Relaxed structures from a DFT study of these cases:
- HfCl4 adsorbed on a full inhibitor layer of butanoic acid (bound by nPrCOOH + OH* → C4H7O2* + H2O; 5.0 per nm²) on amorphous HfO2 with 6.7 OH per nm²
- the reaction [C4H7O2]* + HfCl4 → Cl* + [C4H7O2]HfCl3* at a full inhibitor layer of butanoic acid (bound by nPrCOOH + OH* → C4H7O2* + H2O; 5.0 per nm²) on amorphous HfO2 with 6.7 OH per nm²
- the reaction HfCl4 → HfCl3* + Cl* at a full inhibitor layer of butanoic acid (bound by nPrCOOH + OH* → C4H7O2* + H2O; 5.0 per nm²) on amorphous HfO2 with 6.7 OH per nm²
- the reaction O-H* + HfCl4 → O-HfCl3* + HCl at a full inhibitor layer of butanoic acid (bound by nPrCOOH + OH* → C4H7O2* + H2O; 5.0 per nm²) on amorphous HfO2 with 6.7 OH per nm²
- HfCl4 adsorbed on a full inhibitor layer of butanoic acid (bound by nPrCOOH + OH* → C4H7O2* + H2O; 5.0 per nm²), less one molecule per cell, on amorphous HfO2 with 6.7 OH per nm²
- the reaction HfCl4 → HfCl3* + Cl* at a full inhibitor layer of butanoic acid (bound by nPrCOOH + OH* → C4H7O2* + H2O; 5.0 per nm²), less one molecule per cell, on amorphous HfO2 with 6.7 OH per nm²
- the reaction O-H* + HfCl4 → O-HfCl3* + HCl at a full inhibitor layer of butanoic acid (bound by nPrCOOH + OH* → C4H7O2* + H2O; 5.0 per nm²), less one molecule per cell, on amorphous HfO2 with 6.7 OH per nm²
- the reaction [C4H7O2]* + HfCl4 → Cl* + [C4H7O2]HfCl3* at a full inhibitor layer of butanoic acid (bound by nPrCOOH + OH* → C4H7O2* + H2O; 5.0 per nm²), less one molecule per cell, on amorphous HfO2 with 6.7 OH per nm²

They can include metastable forms and reference structures, such as a clean host or a free molecule. Learned potentials proposed many of the starting structures, and made any amorphous part.

A slab (C20H44Hf28O68), relaxed in r2SCAN+rVV10 with the first 49 atoms held:
160
Lattice="11.0452 0 0 -0.3012 10.8186 0 0 0 30" pbc="T T F"
H 3.936 6.808 6
O 4.147 7.473 6.655
H 0.503 1.544 7.021
H 2.618 3.776 7.005
O 1.034 0.885 7.479
O 1.971 3.436 7.627
H 6.892 8.544 7.691
O 1.544 9.102 7.87
O 9.528 8.735 8.066
Hf 3.057 7.979 8.209
H 4.377 10.627 8.22
O 2.018 6.307 8.3
O 4.565 9.685 8.312
O 6.901 8.257 8.61
Hf -0.088 9.996 8.559
O 10.165 4.413 8.75
Hf 2.333 1.742 8.914
O 4.261 1.958 8.916
Hf 1.026 4.792 8.981
H 6.879 6.044 8.958
O 9.872 0.572 9.287
O 6.962 5.309 9.578
O 7.571 2.533 9.751
Hf 8.725 8.243 9.782
O 1.72 0.124 9.932
Hf 5.617 9.168 10.042
O 1.548 3.061 10.13
Hf 8.717 4.309 10.109
O 3.958 7.954 10.117
Hf 5.618 2.347 10.356
O 9.403 6.454 10.389
O 10.53 9.066 10.431
O 5.564 0.263 10.567
Hf 8.797 1.012 10.78
O 7.66 9.826 10.836
O 0.983 5.385 10.872
O 5.046 4.194 10.951
O 6.887 7.56 10.973
O 9.74 2.813 11.216
Hf 6.206 5.764 11.69
O 1.466 8.172 11.661
Hf 0.733 10.249 11.7
Hf -0.152 6.857 11.828
Hf 0.517 3.438 11.92
O 7.726 4.499 11.956
O 4.279 2.079 12.061
O 6.846 1.814 12.203
Hf 3.387 7.977 12.179
O 5.192 9.052 12.168
O 10.009 0.196 12.226
O 1.031 1.513 12.376
O 4.175 6.128 12.37
O 10.275 5.022 12.574
O 2.794 10.177 12.577
Hf 5.213 0.318 12.689
Hf 4.032 3.948 12.8
O 9.376 8.126 12.755
Hf 7.354 8.698 12.782
O 2.066 4.081 13.223
O 6.795 6.844 13.457
Hf 7.505 3.144 13.561
O 5.791 4.292 13.6
O 6.671 10.442 13.611
O 0.42 9.917 13.703
O 0.366 6.865 13.863
Hf 10.776 1.071 13.987
O 8.854 1.717 14.22
O -0.046 3.15 14.237
O 2.947 8.124 14.249
O 4.335 0.192 14.611
Hf 10.231 5.137 14.553
Hf 10.072 8.603 14.708
Hf 2.193 10.068 14.691
O 8.299 4.686 14.788
O 6.472 1.888 14.873
O 3.823 2.93 14.885
O 7.911 8.716 14.896
O 1.579 1.224 15.144
H 5.826 4.686 15.057
Hf 1.854 3.347 15.172
Hf 7.944 0.198 15.315
O 9.63 10.53 15.349
O 3.266 5.429 15.412
Hf 7.436 6.627 15.387
Hf 1.781 6.87 15.38
O 9.474 6.814 15.529
H 5.246 8.423 15.736
O 0.76 5.076 15.812
O 0.807 8.603 15.814
Hf 4.874 1.617 15.915
O 6.03 5.087 15.971
O 5.565 7.581 16.078
O 5.795 10.577 16.538
O 8.162 1.672 16.95
Hf 4.46 5.972 16.859
O 2.73 10.062 16.851
O 2.859 7.294 17.212
O 1.981 3.265 17.331
H 2.776 8.242 17.408
O 6.116 2.408 17.499
O 7.625 9.868 17.484
C 7.384 2.412 17.605
O 7.718 6.635 17.559
C 6.401 10.036 17.56
C 2.881 0.194 17.682
O 3.672 1.177 17.704
H 0.931 0.698 18.089
H 8.43 4.18 18.057
O 3.673 4.475 18.113
H 0.739 9.026 18.102
C 2.6 3.813 18.274
H 4.549 9.573 18.47
C 1.724 0.163 18.633
C 7.995 3.342 18.616
O 5.775 6.249 18.593
C 7.005 6.56 18.591
H 9.895 2.359 18.815
C 5.59 9.689 18.769
C 0.922 9.594 19.015
H 7.193 3.747 19.237
H 5.934 8.733 19.162
H 9.875 10.094 19.246
H 5.743 0.916 19.449
H 1.966 0.775 19.505
C 9.07 2.666 19.464
H 1.136 3.136 19.632
H 1.368 5.746 19.616
H 1.703 9.064 19.577
C 2.066 3.701 19.672
H 7.965 7.94 19.835
C 10.689 9.669 19.839
H 8.665 1.746 19.897
H 8.618 6.334 19.927
C 7.672 6.884 19.902
C 5.711 10.76 19.862
H 3.86 5.888 20.15
H 10.028 4.482 20.155
H 10.377 8.675 20.164
H 6.756 10.816 20.182
H 2.796 3.124 20.253
C 1.844 5.073 20.338
C 9.567 3.582 20.571
H -0.226 10.287 20.733
H 3.764 10.396 20.737
C 3.097 5.724 20.908
C 4.812 10.434 21.046
H 1.12 4.927 21.142
C 6.839 6.618 21.143
H 5.883 7.142 21.059
H 10.31 3.087 21.199
H 8.744 3.898 21.218
H 6.587 5.554 21.188
H 2.852 6.689 21.358
H 5.064 9.463 21.482
H 3.539 5.097 21.688
H 5.202 0.369 21.829
C 7.565 7.045 22.41
H 7.783 8.116 22.393
H 8.518 6.52 22.515
H 6.97 6.838 23.301

A slab (C20Cl4H44Hf29O68), relaxed in r2SCAN+rVV10 with the first 49 atoms held:
165
Lattice="11.0452 0 0 -0.3012 10.8186 0 0 0 30" pbc="T T F"
H 3.936 6.808 6
O 4.147 7.473 6.655
H 0.503 1.544 7.021
H 2.618 3.776 7.005
O 1.034 0.885 7.479
O 1.971 3.436 7.627
H 6.892 8.544 7.691
O 1.544 9.102 7.87
O 9.528 8.735 8.066
Hf 3.057 7.979 8.209
H 4.377 10.627 8.22
O 2.018 6.307 8.3
O 4.565 9.685 8.312
O 6.901 8.257 8.61
Hf -0.088 9.996 8.559
O 10.165 4.413 8.75
Hf 2.333 1.742 8.914
O 4.261 1.958 8.916
Hf 1.026 4.792 8.981
H 6.879 6.044 8.958
O 9.872 0.572 9.287
O 6.962 5.309 9.578
O 7.571 2.533 9.751
Hf 8.725 8.243 9.782
O 1.72 0.124 9.932
Hf 5.617 9.168 10.042
O 1.548 3.061 10.13
Hf 8.717 4.309 10.109
O 3.958 7.954 10.117
Hf 5.618 2.347 10.356
O 9.403 6.454 10.389
O 10.53 9.066 10.431
O 5.564 0.263 10.567
Hf 8.797 1.012 10.78
O 7.66 9.826 10.836
O 0.983 5.385 10.872
O 5.046 4.194 10.951
O 6.887 7.56 10.973
O 9.74 2.813 11.216
Hf 6.206 5.764 11.69
O 1.466 8.172 11.661
Hf 0.733 10.249 11.7
Hf -0.152 6.857 11.828
Hf 0.517 3.438 11.92
O 7.726 4.499 11.956
O 4.279 2.079 12.061
O 6.846 1.814 12.203
Hf 3.387 7.977 12.179
O 5.192 9.052 12.168
O 9.983 0.207 12.242
O 1.016 1.513 12.375
O 4.178 6.126 12.369
O 10.29 5.028 12.587
O 2.778 10.186 12.559
Hf 5.221 0.308 12.663
Hf 4.023 3.941 12.788
O 9.384 8.125 12.758
Hf 7.357 8.703 12.787
O 2.064 4.08 13.218
O 6.807 6.845 13.455
Hf 7.495 3.149 13.594
O 5.782 4.261 13.59
O 6.661 10.455 13.633
O 0.406 9.925 13.69
O 0.381 6.881 13.873
Hf 10.757 1.081 13.993
O 2.963 8.135 14.221
O 8.825 1.721 14.273
O -0.048 3.155 14.258
O 4.357 0.186 14.562
Hf 10.247 5.151 14.569
Hf 10.088 8.603 14.709
Hf 2.175 10.083 14.657
O 8.314 4.701 14.764
O 3.832 2.853 14.858
O 7.927 8.726 14.873
H 5.81 4.742 14.967
O 1.58 1.216 15.121
O 6.479 1.924 15.086
Hf 1.873 3.347 15.171
Hf 7.944 0.168 15.354
O 3.275 5.393 15.406
Hf 7.445 6.648 15.404
Hf 1.828 6.886 15.372
O 9.641 10.529 15.353
O 9.497 6.832 15.556
O 0.784 5.09 15.827
H 5.259 8.433 15.825
O 0.871 8.654 15.793
Hf 4.816 1.537 15.935
O 6.028 5.175 15.863
O 5.59 7.571 16.099
O 5.797 10.503 16.59
O 2.88 10.338 16.767
Hf 4.466 5.938 16.883
O 8.277 1.541 17.138
O 3.01 7.449 17.066
H 3.075 8.398 17.22
O 2.145 3.228 17.273
O 7.711 9.777 17.326
C 6.493 9.902 17.528
O 7.728 6.447 17.594
C 2.955 0.21 17.798
H 0.923 0.454 17.787
Cl 5.328 3.384 17.848
H 1.029 8.871 18.005
O 3.88 1.05 18.116
C 2.088 4.207 18.101
O 2.961 5.097 18.173
C 7.861 1.789 18.283
C 1.665 0.102 18.52
H 0.067 3.88 18.455
H 5.487 8.358 18.498
H 9.174 3.415 18.607
O 5.755 6.186 18.606
C 7.027 6.21 18.614
H 0.617 6.384 18.746
O 6.777 1.266 18.765
C 5.843 9.359 18.751
C 1.016 9.476 18.91
H 9.91 9.744 18.876
C 0.913 4.277 19.018
H 4.945 9.93 18.979
C 8.663 2.654 19.199
H 10.502 1.549 19.299
H 1.664 0.775 19.376
C 0.609 5.667 19.574
H 7.674 8.69 19.589
H 1.782 9.093 19.589
C 10.687 9.382 19.555
H 8.608 5.332 19.675
H 1.111 3.564 19.826
H 10.455 8.342 19.795
Hf 5.072 1.756 19.905
H 7.998 3.136 19.912
H 10.627 5.652 19.948
C 7.74 5.948 19.914
C 6.814 9.269 19.927
C 9.669 1.777 19.966
H 9.197 0.822 20.205
H 8.161 6.902 20.248
H 7.204 10.263 20.153
H 2.555 6.249 20.351
H 10.634 9.959 20.481
H 6.569 4.332 20.695
C 1.527 6.141 20.694
Cl 3.781 3.489 20.801
Cl 3.811 0.026 20.93
H 5.533 7.837 20.937
C 6.902 5.322 21.013
H 10.463 3.455 21.11
H 1.189 7.105 21.079
H 5.986 5.891 21.159
C 6.193 8.67 21.182
C 10.151 2.42 21.259
H 1.525 5.432 21.525
H -0.047 1.872 21.676
H 5.605 9.409 21.722
Cl 6.559 1.749 21.756
H 6.965 8.304 21.862
H 9.352 2.421 22.001
H 8.595 4.642 22.189
C 7.67 5.207 22.319
H 7.94 6.196 22.701
H 7.077 4.701 23.08
